GB diffusion of N in the Σ5 (210)[001] symmetric tilt GB of fcc Au by GGA-PBEsol (remark: the same calculation in r2SCAN missed its lab check) → E_seg relative to the most stable bulk Au site (negative = bound) -0.73 eV